AlGa$_3$N$_2$As$_2$ [Pm], +2% (001) biaxial strain
functional: PET-OMat-S (machine-learned potential)
ΔE vs. the undeformed cell: 6.964 meV atom⁻¹
average in-plane normal stress (+ tensile, − compressive): 3.302 GPa

Nb$_2$La$_2$BaO$_9$ [I4/mmm], [100] axis strained uniaxially by +0.5%
functional: DFT (r2SCAN)
ΔE vs. the undeformed cell: 0.259 meV atom⁻¹
uniaxial stress (+ tensile, − compressive): 1.295 GPa

Co$_2$C [Pnnm], [001] axis strained uniaxially by -0.8%
functional: SevenNet-l3i5 (machine-learned potential)
ΔE vs. the undeformed cell: 0.328 meV atom⁻¹
uniaxial stress (+ tensile, − compressive): -1.434 GPa

KNbS3 [Amm2], -3.6% uniaxial strain along [001], other dimensions held
functional: optPBE-vdW
remark: doubtful: it relaxed to a cell whose proportions differ from the given one's by over 8%
ΔE vs. the undeformed cell: 3.791 meV atom⁻¹
uniaxial stress (+ tensile, − compressive): -1.231 GPa

Al$_4$PtCoRh$_2$ [R$\bar{3}$m], -2% (0001) biaxial strain
functional: hybrid DFT (HSE06)
remark: doubtful
ΔE vs. the undeformed cell: 13.21 meV atom⁻¹
average in-plane normal stress (+ tensile, − compressive): -8.274 GPa

Ta$_2$BaAs$_2$O$_{11}$ [R$\bar{3}$m], applied [1$\bar{1}$00]–[11$\bar{2}$0] shear of +1.5%
functional: SevenNet-l3i5 (machine-learned potential)
ΔE vs. the undeformed cell: 0.572 meV atom⁻¹
shear stress σ$_s$: 0.752 GPa

KNa2YCl6 [R3], +1.5% biaxial strain in the (0001) plane
functional: DFT (PBEsol)
ΔE vs. the undeformed cell: 0.656 meV atom⁻¹
average in-plane normal stress (+ tensile, − compressive): 0.460 GPa

AlGa$_2$InAs$_4$ [Pm], [100] axis strained uniaxially by -0.75%
functional: DFT (PBEsol)
ΔE vs. the undeformed cell: 0.431 meV atom⁻¹
uniaxial stress (+ tensile, − compressive): -0.718 GPa

Mo2RhNi [Pmmn], +1.5% biaxial strain in the (001) plane
functional: MACE-MPA-0 (machine-learned potential)
ΔE vs. the undeformed cell: 9.098 meV atom⁻¹
average in-plane normal stress (+ tensile, − compressive): 6.696 GPa

Kr [P6$_3$/mmc], [1$\bar{1}$00] axis strained uniaxially by +2%
functional: r²SCAN+D3(BJ)
ΔE vs. the undeformed cell: 0.274 meV atom⁻¹
uniaxial stress (+ tensile, − compressive): 0.091 GPa

Fe$_2$NbZrP$_2$ [Pmn2$_1$], applied [001]–[010] shear of +4.5%
functional: hybrid DFT (HSE06)
ΔE vs. the undeformed cell: 13.64 meV atom⁻¹
shear stress σ$_s$: 7.475 GPa

Pb$_3$SSe$_2$ [P$\bar{3}$m1], +1.5% (0001) biaxial strain
functional: PET-MAD-S 1.6 (machine-learned potential)
ΔE vs. the undeformed cell: 2.397 meV atom⁻¹
average in-plane normal stress (+ tensile, − compressive): 0.896 GPa

Co5Al7 [Amm2], +3% shear strain between [100] and [010]
functional: MEAM (force field)
ΔE vs. the undeformed cell: 4.177 meV atom⁻¹
shear stress σ$_s$: 3.402 GPa

ordered Ge$_{0.375}$Sn$_{0.375}$Si$_{0.25}$ [Cm], +1.5% (001) biaxial strain
functional: MACE-MPA-0 (machine-learned potential)
ΔE vs. the undeformed cell: 2.553 meV atom⁻¹
average in-plane normal stress (+ tensile, − compressive): 1.007 GPa

AgAuPt$_7$Pd$_2$ [Cm], +0.5% (010) biaxial strain
functional: EAM (force field)
ΔE vs. the undeformed cell: 0.461 meV atom⁻¹
average in-plane normal stress (+ tensile, − compressive): 0.965 GPa

BaLaMn2S5 [P4/mmm], +1.5% biaxial strain in the (001) plane
functional: DFT (PBEsol)
remark: doubtful
ΔE vs. the undeformed cell: 4.510 meV atom⁻¹

Sn4CGe3 [P3m1], +1.8% shear strain between [0001] and [1-100]
functional: DFT (PBEsol)
ΔE vs. the undeformed cell: 0.624 meV atom⁻¹
shear stress σ$_s$: 0.447 GPa

CoW$_5$ [Cmmm], [100] axis strained uniaxially by -2.25%
functional: hybrid DFT (HSE06)
remark: doubtful
ΔE vs. the undeformed cell: 10.17 meV atom⁻¹
uniaxial stress (+ tensile, − compressive): -9.201 GPa

Y$_2$SeO$_6$ [I$\bar{4}$2m], -1% (110) biaxial strain
functional: PET-MAD-S 1.6 (machine-learned potential)
ΔE vs. the undeformed cell: 2.169 meV atom⁻¹
average in-plane normal stress (+ tensile, − compressive): -2.637 GPa

Ge$_6$SiC [P3m1], -1.2% (0001) biaxial strain
functional: PET-OMat-S (machine-learned potential)
ΔE vs. the undeformed cell: 3.013 meV atom⁻¹
average in-plane normal stress (+ tensile, − compressive): -1.994 GPa

WO$_3$ [P$\bar{4}$2$_1$m], under uniaxial strain of -2.4% in the [001] direction, other dimensions fixed
functional: PET-OMat-S (machine-learned potential)
remark: doubtful
ΔE vs. the undeformed cell: 15.59 meV atom⁻¹
uniaxial stress (+ tensile, − compressive): -14.47 GPa

Al$_3$In$_3$P$_2$As$_4$ [P3m1], -1.5% (0001) biaxial strain
functional: SevenNet-l3i5 (machine-learned potential)
ΔE vs. the undeformed cell: 4.319 meV atom⁻¹
average in-plane normal stress (+ tensile, − compressive): -1.832 GPa

TaCd$_2$N$_3$ [C2/m], under uniaxial strain of +2.4% in the [100] direction, other dimensions fixed
functional: DFT (r2SCAN)
ΔE vs. the undeformed cell: 6.890 meV atom⁻¹
uniaxial stress (+ tensile, − compressive): 7.115 GPa

Bi$_3$NiCo$_2$La$_9$ [P$\bar{3}$m1], [1$\bar{1}$00] axis strained uniaxially by -2.4%
functional: DFT (r2SCAN)
ΔE vs. the undeformed cell: 2.493 meV atom⁻¹
uniaxial stress (+ tensile, − compressive): -0.971 GPa

antiperovskite Ba3SnO [Pm-3m], +3% biaxial strain in the (001) plane, other dimensions held
functional: DFT (PBEsol)
ΔE vs. the undeformed cell: 16.10 meV atom⁻¹
average in-plane normal stress (+ tensile, − compressive): 2.551 GPa

PbSn4Se5 [C2/m], +2.4% biaxial strain in the (001) plane, other dimensions held
functional: DFT (r2SCAN)
ΔE vs. the undeformed cell: 11.93 meV atom⁻¹
average in-plane normal stress (+ tensile, − compressive): 2.745 GPa

ordered GeSe$_{0.25}$Te$_{0.75}$ [Pm], [100] axis strained uniaxially by -1.6%
functional: DFT (LDA)
ΔE vs. the undeformed cell: 1.363 meV atom⁻¹
uniaxial stress (+ tensile, − compressive): -0.996 GPa

In$_2$RhV$_5$ [P$\bar{4}$m2], applied [100]–[001] shear of +1.5%
functional: PET-OMat-S (machine-learned potential)
ΔE vs. the undeformed cell: 0.330 meV atom⁻¹
shear stress σ$_s$: 0.466 GPa

Al$_3$InBAs$_5$ [R3m], applied [11$\bar{2}$0]–[1$\bar{1}$00] shear of +1.5%
functional: AM05
remark: doubtful: the k-mesh, or the interpolation on it, may be too coarse
ΔE vs. the undeformed cell: 0.415 meV atom⁻¹
shear stress σ$_s$: 0.479 GPa

In2Ga4Te3S3 [Cm], +4.5% shear strain between [010] and [001]
functional: optB88-vdW
ΔE vs. the undeformed cell: 1.561 meV atom⁻¹
shear stress σ$_s$: 0.393 GPa

C18H10Cl2O2S2 [P-1], +1.5% uniaxial strain along [100], other dimensions held
functional: PET-OMAD-S+D3(BJ) (machine-learned potential)
ΔE vs. the undeformed cell: 0.101 meV atom⁻¹
uniaxial stress (+ tensile, − compressive): 0.190 GPa

Sn$_2$Ir$_2$SeS [Pc], +1.2% (010) biaxial strain
functional: SevenNet-0 (machine-learned potential)
ΔE vs. the undeformed cell: 2.300 meV atom⁻¹
average in-plane normal stress (+ tensile, − compressive): 1.504 GPa